Within DFT-PBEsol, a neutral strontium vacancy defect in SrNiSi2 (#160) (32-atom simulation cell, with respect to the elemental phases) is found to have a defect formation energy of 2.45 eV.
A neutral cadmium antisite on the lead site in PbCd3S4 (#6) (32 atoms/cell) was studied in DD-r2SCANH, where its computed widest band gap in the vicinity of the Fermi level equals 2.365 eV and its computed E_LUMO − E_HOMO equals 2.365 eV.
Within DD-RSH-CAM, a neutral calcium vacancy defect in Ca2VO3 (#12) (48 atoms/cell) (remark: doubtful) is found to have a computed widest band gap in the vicinity of the Fermi level of 1.321 eV.
An atomically thin sheet of AlPSiS (#156) (number of layers: 1) was studied in DFT (LDA), where its cleaving energy equals 0.14 J/m^2.
Within rVV10, a neutral sulfur vacancy defect (site 2 of 7) in W3VS7Se (#6) (24-atom simulation cell, with respect to the elemental phases) is found to have a defect formation energy of 3.24 eV.
Sc2IrCrO8 (Cmmm) was studied in HISS, where its maximum local spin moment equals 1.128 Bohr magnetons.
Selenium incorporated on the iodine sublattice in H6AlO4I (#15) (1 out of 4) was studied in DFT-HSE06, where its computed widest band gap in the vicinity of the Fermi level equals 2.849 eV, its computed E_LUMO − E_HOMO equals 1.774 eV, its total spin moment m_s of the cell equals 1 Bohr magnetons and its maximum local spin moment equals 0.567 Bohr magnetons.
A (100)-oriented film of Co3Si (ca. 8 Å thick) was studied in DFT-HSE06, where its magnetic moment per atom equals 1.24 Bohr magnetons per atom.